Relaxed structures from a DFT study of these cases:
- (tert-butylimido)tris(dimethylamido)tantalum adsorbed on a full inhibitor layer of aniline (bound by aniline → C6H6N* + ½ H2; 2.6 per nm²) on bare Mo(110)
- the reaction [C6H5N]H* + Ta(NtBu)(NMe2)3 → [C6H5N]Ta(NtBu)(NMe2)2* + HNMe2 (Ta(NtBu)(NMe2)3 = (tert-butylimido)tris(dimethylamido)tantalum) at a full inhibitor layer of aniline (bound by aniline → C6H6N* + ½ H2; 2.6 per nm²) on bare Mo(110)
- the reaction Ta(NtBu)(NMe2)3 → C10H26N4Ta* + H* (by C-H scission; Ta(NtBu)(NMe2)3 = (tert-butylimido)tris(dimethylamido)tantalum) at a full inhibitor layer of aniline (bound by aniline → C6H6N* + ½ H2; 2.6 per nm²) on bare Mo(110)
- the reaction Ta(NtBu)(NMe2)3 → Ta(NtBu)(NMe2)2* + NMe2* (Ta(NtBu)(NMe2)3 = (tert-butylimido)tris(dimethylamido)tantalum) at a full inhibitor layer of aniline (bound by aniline → C6H6N* + ½ H2; 2.6 per nm²) on bare Mo(110)
- (tert-butylimido)tris(dimethylamido)tantalum adsorbed on a full inhibitor layer of aniline (bound by aniline → C6H6N* + ½ H2; 2.6 per nm²), less one molecule per cell, on bare Mo(110)
- the reaction Ta(NtBu)(NMe2)3 → Ta(NtBu)(NMe2)2* + NMe2* (Ta(NtBu)(NMe2)3 = (tert-butylimido)tris(dimethylamido)tantalum) at a full inhibitor layer of aniline (bound by aniline → C6H6N* + ½ H2; 2.6 per nm²), less one molecule per cell, on bare Mo(110)

They can include metastable forms and reference structures, such as a clean host or a free molecule. Learned potentials proposed many of the starting structures, and made any amorphous part.

A slab (C34H51Mo88N8Ta), relaxed in r2SCAN+rVV10 with the first 44 atoms held:
182
Lattice="12.9631 0 0 -6.1003 11.8623 0 0 0 30" pbc="T T F"
Mo 6.482 0 6
Mo 9.15 0.539 6
Mo 11.819 1.078 6
Mo 1.525 1.618 6
Mo 4.194 2.157 6
Mo 6.863 2.696 6
Mo 9.532 3.235 6
Mo -0.762 3.774 6
Mo 1.906 4.314 6
Mo 4.575 4.853 6
Mo 7.244 5.392 6
Mo -3.05 5.931 6
Mo -0.381 6.47 6
Mo 2.288 7.01 6
Mo 4.957 7.549 6
Mo 7.625 8.088 6
Mo -2.669 8.627 6
Mo 0 9.166 6
Mo 2.669 9.706 6
Mo 5.338 10.245 6
Mo -4.957 10.784 6
Mo -2.288 11.323 6
Mo 0 0 8.223
Mo 2.669 0.539 8.223
Mo 5.338 1.078 8.223
Mo 8.007 1.618 8.223
Mo 10.676 2.157 8.223
Mo 0.381 2.696 8.223
Mo 3.05 3.235 8.223
Mo 5.719 3.774 8.223
Mo 8.388 4.314 8.223
Mo -1.906 4.853 8.223
Mo 0.763 5.392 8.223
Mo 3.431 5.931 8.223
Mo 6.1 6.47 8.223
Mo 8.769 7.01 8.223
Mo -1.525 7.549 8.223
Mo 1.144 8.088 8.223
Mo 3.813 8.627 8.223
Mo 6.482 9.166 8.223
Mo -3.813 9.706 8.223
Mo -1.144 10.245 8.223
Mo 1.525 10.784 8.223
Mo 4.194 11.323 8.223
Mo 11.821 1.064 10.438
Mo 1.516 1.598 10.377
Mo 6.866 2.681 10.441
Mo 9.537 3.232 10.439
Mo 4.587 4.855 10.431
Mo 2.29 6.996 10.439
Mo 4.946 7.53 10.377
Mo -2.664 8.613 10.438
Mo 0.005 9.164 10.438
Mo -4.944 10.786 10.43
Mo 6.474 0.043 10.464
Mo 9.174 0.538 10.515
Mo 4.186 2.156 10.478
Mo -0.792 3.801 10.456
Mo 1.916 4.311 10.472
Mo 7.232 5.408 10.455
Mo -3.057 5.974 10.464
Mo -0.358 6.47 10.516
Mo 7.617 8.087 10.475
Mo 2.641 9.732 10.457
Mo 5.347 10.24 10.472
Mo -2.299 11.34 10.457
Mo 0.492 2.657 12.534
Mo 8.46 4.296 12.534
Mo 3.93 8.588 12.543
Mo -1.071 10.227 12.534
Mo 2.711 0.547 12.609
Mo 3.028 3.253 12.575
Mo 5.641 3.762 12.636
Mo -1.853 4.831 12.608
Mo 3.436 5.921 12.643
Mo 6.138 6.479 12.604
Mo 6.462 9.183 12.575
Mo -3.891 9.695 12.63
Mo 1.577 10.765 12.605
Mo -6.095 11.85 12.639
Mo 7.985 1.694 12.738
Mo 10.753 2.137 12.712
Mo -1.549 7.626 12.743
Mo 1.224 8.07 12.707
Mo 5.33 1.03 12.797
Mo 0.708 5.447 12.759
Mo 8.763 6.96 12.789
Mo 4.142 11.376 12.758
N 7.357 5.889 14.324
N -2.176 11.813 14.343
N -0.691 4.614 14.398
N 2.737 10.546 14.393
C 7.083 4.469 14.481
C -2.456 10.391 14.477
C -0.625 3.188 14.563
C 2.8 9.12 14.565
C 0.784 1.142 14.711
C 0.693 2.599 14.696
C 8.177 3.528 14.69
C 4.211 7.08 14.726
C 4.118 8.536 14.713
C -1.368 9.44 14.685
C 11.28 0.945 14.802
C 6.572 1.632 14.845
C 5.483 2.601 14.819
C 5.75 4.017 14.802
C 1.745 6.876 14.788
C -2.977 7.552 14.84
C 1.621 8.321 14.847
C -4.063 8.526 14.804
C -3.791 9.941 14.793
C 12.593 0.313 14.865
C 7.93 2.121 14.93
C 11.158 2.391 14.853
C 3.058 6.246 14.866
C -1.619 8.037 14.934
H 1.735 0.748 15.057
H 9.097 3.961 15.068
H 5.161 6.687 15.075
H -0.442 9.87 15.054
H 1.485 3.183 15.16
H 0.937 6.316 15.248
H 7.401 6.36 15.229
H 7.945 8.251 15.244
H 4.894 9.126 15.196
H 2.523 11.06 15.248
H 3.948 0.409 15.258
H 10.478 0.384 15.274
H 6.382 0.671 15.314
H 4.529 2.319 15.254
H 5.042 4.694 15.254
H -0.931 5.116 15.256
H -3.167 6.601 15.331
H -4.49 10.617 15.261
H 10.368 2.841 15.439
H 3.139 5.315 15.419
H 0.821 8.763 15.423
H 6.577 11.242 15.414
H 8.64 1.569 15.537
H -0.929 7.488 15.566
H 0.944 4.52 16.737
H 7.251 5.32 16.996
H -0.354 2.441 17.182
H -2.69 9.11 17.155
H 7.948 3.086 17.432
H -0.224 8.642 17.521
H 8.229 6.696 17.592
C 0.642 4.889 17.726
H 0.573 5.976 17.689
C 7.819 5.719 17.849
N -0.626 4.319 18.138
C -0.578 2.864 18.168
N 8.884 4.811 18.224
C -2.809 9.246 18.23
C 8.388 3.452 18.368
H 1.442 4.615 18.43
H 11.427 2.448 18.496
H -3.828 8.96 18.503
H -2.672 10.305 18.466
C -0.372 8.798 18.591
H 9.19 2.766 18.654
H 7.098 5.851 18.67
N -1.995 7 18.653
H -0.194 9.853 18.816
H 0.19 2.514 18.873
Ta -2.235 5.24 18.86
C -1.794 8.383 18.989
H 7.614 3.394 19.149
H 0.364 8.198 19.131
C -1.982 8.572 20.5
N -2.261 4.72 20.792
H -2.994 8.28 20.789
H -1.824 9.615 20.789
H -0.221 4.24 20.927
H 8.672 5.208 21.033
H -1.276 7.945 21.047
C -1.074 4.441 21.577
C 9.557 4.998 21.638
H -1.229 3.563 22.22
H -0.812 5.285 22.232
H 9.33 4.137 22.283
H 9.735 5.864 22.293

A slab (C34H51Mo88N8Ta), relaxed in r2SCAN+rVV10 with the first 44 atoms held:
182
Lattice="12.9631 0 0 -6.1003 11.8623 0 0 0 30" pbc="T T F"
Mo 6.482 0 6
Mo 9.15 0.539 6
Mo 11.819 1.078 6
Mo 1.525 1.618 6
Mo 4.194 2.157 6
Mo 6.863 2.696 6
Mo 9.532 3.235 6
Mo -0.762 3.774 6
Mo 1.906 4.314 6
Mo 4.575 4.853 6
Mo 7.244 5.392 6
Mo -3.05 5.931 6
Mo -0.381 6.47 6
Mo 2.288 7.01 6
Mo 4.957 7.549 6
Mo 7.625 8.088 6
Mo -2.669 8.627 6
Mo 0 9.166 6
Mo 2.669 9.706 6
Mo 5.338 10.245 6
Mo -4.957 10.784 6
Mo -2.288 11.323 6
Mo 0 0 8.223
Mo 2.669 0.539 8.223
Mo 5.338 1.078 8.223
Mo 8.007 1.618 8.223
Mo 10.676 2.157 8.223
Mo 0.381 2.696 8.223
Mo 3.05 3.235 8.223
Mo 5.719 3.774 8.223
Mo 8.388 4.314 8.223
Mo -1.906 4.853 8.223
Mo 0.763 5.392 8.223
Mo 3.431 5.931 8.223
Mo 6.1 6.47 8.223
Mo 8.769 7.01 8.223
Mo -1.525 7.549 8.223
Mo 1.144 8.088 8.223
Mo 3.813 8.627 8.223
Mo 6.482 9.166 8.223
Mo -3.813 9.706 8.223
Mo -1.144 10.245 8.223
Mo 1.525 10.784 8.223
Mo 4.194 11.323 8.223
Mo 11.823 1.065 10.438
Mo 1.517 1.598 10.374
Mo 6.866 2.681 10.44
Mo 9.539 3.232 10.439
Mo 4.586 4.854 10.43
Mo 2.291 6.997 10.438
Mo 4.946 7.53 10.374
Mo -2.665 8.612 10.437
Mo 0.007 9.165 10.439
Mo -4.945 10.785 10.429
Mo 6.474 0.044 10.462
Mo 9.173 0.54 10.515
Mo 4.188 2.156 10.478
Mo -0.791 3.8 10.457
Mo 1.916 4.308 10.471
Mo 7.232 5.407 10.454
Mo -3.057 5.974 10.461
Mo -0.358 6.47 10.516
Mo 7.619 8.087 10.475
Mo 2.641 9.732 10.458
Mo 5.346 10.239 10.472
Mo -2.298 11.339 10.457
Mo 0.495 2.655 12.536
Mo 8.464 4.293 12.531
Mo 3.931 8.586 12.546
Mo -1.068 10.226 12.533
Mo 2.709 0.55 12.611
Mo 3.027 3.253 12.575
Mo 5.638 3.764 12.637
Mo -1.853 4.832 12.608
Mo 3.437 5.92 12.641
Mo 6.136 6.483 12.603
Mo 6.459 9.184 12.574
Mo -3.893 9.694 12.633
Mo 1.576 10.766 12.605
Mo -6.093 11.848 12.639
Mo 7.985 1.695 12.739
Mo 10.756 2.134 12.714
Mo -1.55 7.624 12.733
Mo 1.225 8.067 12.709
Mo 5.33 1.032 12.796
Mo 0.71 5.446 12.76
Mo 8.761 6.963 12.787
Mo 4.142 11.378 12.76
N 7.353 5.889 14.32
N -2.173 11.806 14.339
N -0.694 4.612 14.399
N 2.735 10.544 14.395
C 7.081 4.469 14.48
C -2.453 10.384 14.481
C -0.628 3.185 14.553
C 2.801 9.118 14.564
C 0.787 1.144 14.709
C 0.694 2.601 14.694
C 8.176 3.527 14.691
C 4.213 7.08 14.723
C 4.119 8.536 14.713
C -1.363 9.436 14.685
C 11.284 0.939 14.8
C 6.573 1.632 14.849
C 11.157 2.386 14.849
C 5.481 2.599 14.815
C 5.747 4.016 14.8
C 1.748 6.872 14.788
C -2.968 7.544 14.833
C 1.622 8.317 14.845
C -4.057 8.516 14.802
C -3.787 9.933 14.795
C 12.599 0.311 14.863
C 7.928 2.123 14.938
C 3.062 6.244 14.862
C -1.611 8.032 14.926
H -0.436 9.865 15.049
H 1.739 0.751 15.054
H 9.1 3.96 15.06
H 5.164 6.685 15.066
H 1.472 3.187 15.18
H 7.394 6.362 15.225
H 7.953 8.238 15.246
H 4.894 9.125 15.199
H 3.965 0.402 15.254
H 10.484 0.377 15.276
H 6.383 0.672 15.318
H 4.527 2.317 15.253
H 5.043 4.692 15.26
H -0.927 5.105 15.264
H 0.942 6.311 15.254
H -3.156 6.586 15.31
H -4.486 10.607 15.266
H 2.511 11.054 15.25
H 10.371 2.833 15.443
H 3.144 5.309 15.408
H 0.824 8.758 15.425
H 6.585 11.238 15.407
H 8.642 1.57 15.539
H -0.908 7.473 15.535
H 1.072 4.7 16.836
H 7.643 5.316 16.951
H -0.237 2.681 17.074
H -2.709 8.797 17.196
H -0.187 8.439 17.436
H 8.568 6.726 17.538
H 8.274 3.087 17.645
C 8.133 5.768 17.825
C 0.802 4.978 17.865
H 0.798 6.066 17.937
C -0.525 2.992 18.084
N -0.494 4.44 18.225
C -2.727 9.183 18.216
H -2.591 10.267 18.178
H 11.43 2.598 18.254
N 9.154 4.882 18.341
C -0.254 8.847 18.446
H -0.094 9.928 18.394
H 1.596 4.591 18.522
C 8.612 3.556 18.58
H 7.344 5.955 18.57
H -3.707 8.972 18.65
H 0.155 2.5 18.795
H 9.358 2.892 19.03
H 0.542 8.406 19.05
Ta -2.029 5.339 19.141
N -1.819 7.101 19.064
C -1.625 8.525 19.054
H 7.755 3.589 19.269
C -1.683 9.063 20.488
H -1.521 10.143 20.5
H 11.216 2.802 20.554
H -2.659 8.856 20.931
N -2.037 4.831 21.069
H -0.914 8.59 21.102
C 11.093 3.437 21.436
H 10.227 3.061 21.999
H -2.282 6.71 21.952
H -0.978 3.293 22.062
C -2.153 5.67 22.243
H 9.949 5.373 22.858
H -1.258 5.594 22.877

A slab (C34H51Mo88N8Ta), relaxed in r2SCAN+rVV10 with the first 44 atoms held:
182
Lattice="12.9631 0 0 -6.1003 11.8623 0 0 0 30" pbc="T T F"
Mo 6.482 0 6
Mo 9.15 0.539 6
Mo 11.819 1.078 6
Mo 1.525 1.618 6
Mo 4.194 2.157 6
Mo 6.863 2.696 6
Mo 9.532 3.235 6
Mo -0.762 3.774 6
Mo 1.906 4.314 6
Mo 4.575 4.853 6
Mo 7.244 5.392 6
Mo -3.05 5.931 6
Mo -0.381 6.47 6
Mo 2.288 7.01 6
Mo 4.957 7.549 6
Mo 7.625 8.088 6
Mo -2.669 8.627 6
Mo 0 9.166 6
Mo 2.669 9.706 6
Mo 5.338 10.245 6
Mo -4.957 10.784 6
Mo -2.288 11.323 6
Mo 0 0 8.223
Mo 2.669 0.539 8.223
Mo 5.338 1.078 8.223
Mo 8.007 1.618 8.223
Mo 10.676 2.157 8.223
Mo 0.381 2.696 8.223
Mo 3.05 3.235 8.223
Mo 5.719 3.774 8.223
Mo 8.388 4.314 8.223
Mo -1.906 4.853 8.223
Mo 0.763 5.392 8.223
Mo 3.431 5.931 8.223
Mo 6.1 6.47 8.223
Mo 8.769 7.01 8.223
Mo -1.525 7.549 8.223
Mo 1.144 8.088 8.223
Mo 3.813 8.627 8.223
Mo 6.482 9.166 8.223
Mo -3.813 9.706 8.223
Mo -1.144 10.245 8.223
Mo 1.525 10.784 8.223
Mo 4.194 11.323 8.223
Mo 6.469 0.025 10.444
Mo 11.82 1.068 10.435
Mo 1.515 1.602 10.37
Mo 6.868 2.67 10.444
Mo 9.533 3.236 10.448
Mo 4.585 4.856 10.448
Mo 4.943 7.53 10.377
Mo -2.666 8.613 10.443
Mo 0.006 9.158 10.441
Mo -4.94 10.791 10.429
Mo 9.178 0.527 10.485
Mo 4.19 2.146 10.461
Mo -0.794 3.8 10.462
Mo 1.915 4.315 10.474
Mo 7.253 5.395 10.481
Mo -3.058 5.972 10.475
Mo -0.365 6.472 10.522
Mo 2.293 6.99 10.461
Mo 7.62 8.088 10.472
Mo 2.642 9.725 10.451
Mo 5.351 10.243 10.464
Mo -2.299 11.339 10.457
Mo 0.473 2.641 12.536
Mo 3.915 8.611 12.536
Mo -1.07 10.241 12.53
Mo 0.009 0.002 12.623
Mo 2.721 0.558 12.62
Mo 3.038 3.197 12.555
Mo 5.694 3.775 12.645
Mo 8.459 4.278 12.585
Mo -1.876 4.827 12.613
Mo 6.119 6.511 12.587
Mo 6.457 9.2 12.565
Mo -3.896 9.7 12.633
Mo 1.569 10.781 12.595
Mo 7.955 1.655 12.68
Mo 10.728 2.138 12.712
Mo 3.449 5.938 12.705
Mo -1.552 7.626 12.749
Mo 1.225 8.083 12.728
Mo 4.141 11.397 12.743
Mo 5.345 1.058 12.795
Mo 0.684 5.469 12.77
Mo 8.746 6.99 12.807
H 2.339 4.66 13.549
N 7.289 5.999 14.325
N -0.693 4.62 14.397
C 7.054 4.569 14.449
N 2.74 10.63 14.379
N -2.169 11.836 14.355
C -2.455 10.415 14.49
C -0.642 3.193 14.58
C 2.814 9.211 14.565
C 0.748 1.138 14.72
C 0.662 2.591 14.713
C 4.142 8.647 14.715
C -1.372 9.461 14.679
C 12.552 0.312 14.838
C 11.241 0.957 14.785
C 6.639 1.739 14.78
C 8.012 2.281 14.803
C 5.521 2.667 14.818
C 5.723 4.091 14.793
C 1.778 6.972 14.842
C 4.242 7.208 14.841
C -4.059 8.547 14.815
C -3.79 9.964 14.799
C 11.136 2.405 14.853
H 9.125 4.137 14.916
C -2.975 7.575 14.863
C -1.616 8.059 14.941
C 1.641 8.412 14.871
C 3.108 6.385 14.96
H -0.439 9.892 15.02
H 1.695 0.738 15.069
H 4.577 2.338 15.243
H 1.466 3.176 15.154
C 8.129 3.742 15.188
H 4.976 4.737 15.227
H -0.904 5.144 15.246
H 7.268 6.477 15.23
H 5.194 6.817 15.178
H 4.92 9.271 15.152
H 2.539 11.153 15.232
H 3.949 0.435 15.268
H 10.444 0.416 15.289
H 6.489 0.784 15.274
H 0.982 6.399 15.312
H -3.175 6.62 15.338
H 7.947 8.275 15.253
H -4.498 10.638 15.256
H 8.686 1.639 15.375
H 10.332 2.845 15.424
H 0.845 8.863 15.447
H 6.533 11.229 15.366
H 3.196 5.439 15.481
H -0.907 7.519 15.561
C 7.917 3.98 16.713
H -2.379 4.727 16.708
H 0.792 11.25 16.71
H 7.706 5.05 16.879
H 7.018 3.423 16.988
H 5.01 10.918 17.096
H -0.5 1.077 17.18
H 5.453 1.461 17.227
N 9.011 3.574 17.565
H -0.38 10.3 17.64
C 10.048 4.585 17.658
C 0.541 10.887 17.709
H 9.63 5.558 17.953
H 1.345 10.23 18.046
C 12 1.344 18.136
C 4.598 11.188 18.08
H 4.354 0.473 18.216
C 5.275 1.064 18.227
H -1.006 2.438 18.164
H 3.591 10.781 18.155
N 10.674 0.762 18.262
H -2.165 4.316 18.409
C 6.468 0.208 18.671
N 7.659 1.011 18.667
Ta 9.16 1.957 18.755
H 5.226 10.699 18.839
H -0.297 1.012 18.946
H 5.142 1.907 18.909
H -0.76 10.872 20.091
C 0.112 11.531 20.084
H 11.399 3.011 20.317
H 0.978 10.97 20.438
N 9.364 2.554 20.648
H 6.026 0.49 20.778
C 10.648 3.043 21.112
H 7.437 2.158 21.355
H 10.583 4.081 21.466
C 8.39 2.536 21.719
H 11.033 2.432 21.941
H 8.229 3.543 22.129
H 8.723 1.896 22.55

A slab (C34H51Mo88N8Ta), relaxed in r2SCAN+rVV10 with the first 44 atoms held:
182
Lattice="12.9631 0 0 -6.1003 11.8623 0 0 0 30" pbc="T T F"
Mo 6.482 0 6
Mo 9.15 0.539 6
Mo 11.819 1.078 6
Mo 1.525 1.618 6
Mo 4.194 2.157 6
Mo 6.863 2.696 6
Mo 9.532 3.235 6
Mo -0.762 3.774 6
Mo 1.906 4.314 6
Mo 4.575 4.853 6
Mo 7.244 5.392 6
Mo -3.05 5.931 6
Mo -0.381 6.47 6
Mo 2.288 7.01 6
Mo 4.957 7.549 6
Mo 7.625 8.088 6
Mo -2.669 8.627 6
Mo 0 9.166 6
Mo 2.669 9.706 6
Mo 5.338 10.245 6
Mo -4.957 10.784 6
Mo -2.288 11.323 6
Mo 0 0 8.223
Mo 2.669 0.539 8.223
Mo 5.338 1.078 8.223
Mo 8.007 1.618 8.223
Mo 10.676 2.157 8.223
Mo 0.381 2.696 8.223
Mo 3.05 3.235 8.223
Mo 5.719 3.774 8.223
Mo 8.388 4.314 8.223
Mo -1.906 4.853 8.223
Mo 0.763 5.392 8.223
Mo 3.431 5.931 8.223
Mo 6.1 6.47 8.223
Mo 8.769 7.01 8.223
Mo -1.525 7.549 8.223
Mo 1.144 8.088 8.223
Mo 3.813 8.627 8.223
Mo 6.482 9.166 8.223
Mo -3.813 9.706 8.223
Mo -1.144 10.245 8.223
Mo 1.525 10.784 8.223
Mo 4.194 11.323 8.223
Mo 6.466 0.036 10.449
Mo 11.823 1.079 10.446
Mo 1.5 1.605 10.393
Mo 6.872 2.684 10.439
Mo 4.6 4.857 10.42
Mo 2.31 6.997 10.403
Mo 4.955 7.536 10.376
Mo -2.668 8.608 10.431
Mo 0.003 9.16 10.424
Mo 2.641 9.729 10.441
Mo -4.944 10.795 10.435
Mo 9.168 0.538 10.501
Mo 4.174 2.151 10.465
Mo 9.549 3.253 10.471
Mo -0.789 3.788 10.48
Mo 1.905 4.301 10.465
Mo 7.238 5.403 10.463
Mo -3.051 5.956 10.501
Mo -0.379 6.451 10.507
Mo 7.622 8.089 10.471
Mo 5.354 10.252 10.478
Mo -2.307 11.336 10.451
Mo 3.024 3.235 12.55
Mo 3.942 8.591 12.544
Mo -1.075 10.213 12.52
Mo 2.692 0.552 12.617
Mo 0.483 2.697 12.647
Mo 5.624 3.735 12.606
Mo 8.422 4.322 12.583
Mo 0.769 5.453 12.598
Mo 3.486 5.921 12.623
Mo 6.149 6.482 12.617
Mo 6.483 9.181 12.574
Mo -3.881 9.698 12.627
Mo 1.554 10.757 12.59
Mo 12.943 0.032 12.684
Mo 7.963 1.668 12.728
Mo 10.716 2.149 12.676
Mo 8.796 6.961 12.731
Mo -1.539 7.572 12.722
Mo 1.247 8.081 12.656
Mo 4.112 11.317 12.719
Mo 5.304 1.017 12.782
Mo -1.767 4.813 12.951
N 7.423 5.723 14.286
N -2.2 11.811 14.34
N 2.673 10.472 14.379
C 7.073 4.324 14.458
C 2.759 9.042 14.531
C -2.435 10.385 14.488
C 11.323 0.682 14.626
C 8.132 3.332 14.646
C 1.761 6.77 14.611
C 4.215 7.032 14.749
C 4.084 8.483 14.723
C -1.336 9.451 14.683
C 0.704 1.327 14.821
C 6.423 1.544 14.841
C 10.921 2.067 14.829
C 5.383 2.558 14.794
C 0.339 2.732 14.823
C -1.066 3.129 14.808
C 5.72 3.959 14.773
C 3.079 6.167 14.816
C -2.936 7.543 14.784
C 1.581 8.216 14.773
C -4.03 8.511 14.788
C -3.763 9.922 14.799
C 12.696 0.281 14.871
C 7.802 1.953 14.91
H 0.901 6.173 14.931
C -1.577 8.035 14.883
H 9.073 3.72 15.021
N -1.504 4.451 15.03
H -0.401 9.874 15.036
H 4.485 11.812 14.969
H 1.715 1.098 15.146
H 5.165 6.662 15.126
H 4.407 2.325 15.213
H 1.078 3.431 15.193
H 5.058 4.675 15.232
H 7.789 6.098 15.162
H -3.123 6.567 15.224
H 7.976 8.208 15.206
H 4.837 9.093 15.218
H -4.466 10.608 15.245
H 3.943 0.412 15.251
H 6.192 0.594 15.31
H 2.506 10.978 15.25
H 10.04 2.268 15.413
H 3.147 5.23 15.362
H -0.86 7.446 15.444
H 0.797 8.605 15.41
H 6.782 11.24 15.442
H 8.472 1.35 15.512
H 0.819 4.955 16.192
H 7.158 4.196 17.068
H 11.345 0.704 17.226
Ta -1.87 4.814 17.155
N 0.625 4.994 17.188
N 9.064 5.111 17.202
H 7.475 6.507 17.191
H 0.713 7.104 17.208
H 9.085 7.234 17.23
H -1.781 7.956 17.347
H 0.967 2.933 17.404
H 8.501 3.087 17.367
H 9.643 1.1 17.51
H 2.262 6.308 17.53
C 8.118 4.08 17.591
C 8.498 6.391 17.589
H 2.418 3.946 17.658
C 1.181 6.255 17.699
C 1.333 3.869 17.814
C 10.6 0.901 17.997
N 11.165 3.28 18.044
C -1.642 7.679 18.394
H 10.49 0.007 18.618
N -1.607 6.244 18.58
H 7.906 4.136 18.67
H 8.42 6.478 18.684
H -0.709 8.154 18.74
H 0.16 1.501 18.797
H 0.976 6.318 18.766
C 11.027 2.094 18.858
H 1.133 3.883 18.884
H -2.461 8.138 18.967
C -0.604 1.743 19.536
H 8.992 2.474 19.53
C 9.98 2.325 19.959
C -1.444 5.947 19.989
H -1.318 4.879 20.147
H 12.224 0.872 20.182
H -0.25 2.572 20.151
H -0.565 6.466 20.409
H 9.941 1.458 20.623
H 10.232 3.204 20.554
H -2.312 6.284 20.577

A slab (C32H44Mo88N7Ta), relaxed in r2SCAN+rVV10 with the first 44 atoms held:
172
Lattice="12.9631 0 0 -6.1003 11.8623 0 0 0 30" pbc="T T F"
Mo 6.482 0 6
Mo 9.15 0.539 6
Mo 11.819 1.078 6
Mo 1.525 1.618 6
Mo 4.194 2.157 6
Mo 6.863 2.696 6
Mo 9.532 3.235 6
Mo -0.762 3.774 6
Mo 1.906 4.314 6
Mo 4.575 4.853 6
Mo 7.244 5.392 6
Mo -3.05 5.931 6
Mo -0.381 6.47 6
Mo 2.288 7.01 6
Mo 4.957 7.549 6
Mo 7.625 8.088 6
Mo -2.669 8.627 6
Mo 0 9.166 6
Mo 2.669 9.706 6
Mo 5.338 10.245 6
Mo -4.957 10.784 6
Mo -2.288 11.323 6
Mo 0 0 8.223
Mo 2.669 0.539 8.223
Mo 5.338 1.078 8.223
Mo 8.007 1.618 8.223
Mo 10.676 2.157 8.223
Mo 0.381 2.696 8.223
Mo 3.05 3.235 8.223
Mo 5.719 3.774 8.223
Mo 8.388 4.314 8.223
Mo -1.906 4.853 8.223
Mo 0.763 5.392 8.223
Mo 3.431 5.931 8.223
Mo 6.1 6.47 8.223
Mo 8.769 7.01 8.223
Mo -1.525 7.549 8.223
Mo 1.144 8.088 8.223
Mo 3.813 8.627 8.223
Mo 6.482 9.166 8.223
Mo -3.813 9.706 8.223
Mo -1.144 10.245 8.223
Mo 1.525 10.784 8.223
Mo 4.194 11.323 8.223
Mo 11.822 1.076 10.438
Mo 1.505 1.604 10.389
Mo 6.87 2.684 10.44
Mo 4.6 4.858 10.422
Mo 2.303 6.997 10.413
Mo 4.953 7.536 10.377
Mo -2.67 8.605 10.435
Mo 0.003 9.159 10.43
Mo 2.636 9.727 10.444
Mo -4.944 10.797 10.434
Mo 6.466 0.038 10.454
Mo 9.163 0.536 10.502
Mo 4.178 2.154 10.468
Mo 9.546 3.249 10.465
Mo -0.788 3.79 10.468
Mo 1.91 4.303 10.466
Mo 7.238 5.407 10.461
Mo -3.051 5.959 10.487
Mo -0.372 6.453 10.503
Mo 7.623 8.089 10.475
Mo 5.351 10.249 10.478
Mo -2.306 11.338 10.452
Mo 3.934 8.588 12.546
Mo -1.082 10.222 12.526
Mo 2.694 0.559 12.615
Mo 0.486 2.701 12.629
Mo 3.035 3.242 12.554
Mo 5.64 3.754 12.618
Mo 8.444 4.305 12.56
Mo 0.781 5.456 12.622
Mo 3.48 5.924 12.629
Mo 6.149 6.481 12.616
Mo 6.475 9.186 12.574
Mo -3.885 9.704 12.627
Mo 1.551 10.76 12.595
Mo -0.015 0.034 12.68
Mo 7.964 1.677 12.744
Mo 10.722 2.129 12.667
Mo -1.546 7.578 12.714
Mo 1.242 8.072 12.679
Mo 4.112 11.321 12.722
Mo 5.311 1.026 12.788
Mo -1.787 4.824 12.837
Mo 8.777 6.957 12.754
N 7.398 5.805 14.314
N -2.193 11.836 14.344
N 2.675 10.477 14.381
C 7.08 4.391 14.475
C 2.757 9.047 14.541
C -2.436 10.412 14.492
C 11.329 0.702 14.638
C -1.029 3.132 14.695
C 8.143 3.404 14.672
C 1.745 6.776 14.703
C 4.21 7.039 14.75
C 4.086 8.49 14.718
C -1.341 9.481 14.699
C 0.727 1.342 14.764
C 6.454 1.588 14.844
C 10.941 2.093 14.807
C 5.405 2.595 14.8
C 0.382 2.76 14.787
C 5.732 3.997 14.789
C 3.073 6.182 14.842
C -2.94 7.574 14.778
C 1.587 8.223 14.813
C -4.037 8.54 14.785
C -3.768 9.951 14.795
C 12.708 0.3 14.856
C 7.827 2.019 14.934
N -1.44 4.472 14.88
C -1.582 8.067 14.883
H 9.091 3.793 15.032
H 4.494 11.842 15.004
H 1.732 1.104 15.104
H 0.923 6.186 15.117
H 5.162 6.667 15.115
H -0.406 9.905 15.053
H 4.431 2.355 15.219
H 5.052 4.704 15.236
H 7.573 6.242 15.221
H -3.141 6.594 15.206
H 7.971 8.241 15.209
H 4.838 9.099 15.218
H -4.47 10.637 15.242
H 2.509 10.989 15.249
H 3.939 0.439 15.255
H 6.231 0.637 15.318
H 1.041 3.448 15.312
H 10.083 2.328 15.414
H 3.153 5.237 15.37
H -0.863 7.475 15.435
H 0.789 8.635 15.413
H 8.497 1.427 15.548
H 6.798 11.277 15.452
Ta -1.695 4.984 16.86
H 11.416 0.849 17.216
H 7.753 6.632 17.22
H -3.622 7.403 17.285
H 0.793 1.799 17.396
H 7.54 4.248 17.43
H 1.248 4.962 17.54
N 9.375 5.292 17.461
N -0.356 6.319 17.533
H 1.722 6.667 17.552
H 0.039 8.393 17.6
N -1.267 3.497 17.715
C 8.751 6.581 17.688
H -1.67 7.969 17.678
H 8.962 3.259 17.796
C 0.988 5.944 17.936
C 8.507 4.234 17.956
C -0.675 7.656 17.997
C 11.216 1.167 18.239
H 10.149 1.383 18.335
C 0.575 2.072 18.429
C -0.914 2.408 18.582
H 1.189 2.932 18.703
H 8.601 6.761 18.762
H 11.461 0.344 18.916
H 8.305 4.357 19.03
H 1.085 5.91 19.031
H 0.847 1.235 19.077
H -0.635 7.714 19.094
C -1.199 2.837 20.027
H 10.706 3.076 20.146
H -0.616 3.725 20.276
H -0.94 2.038 20.727
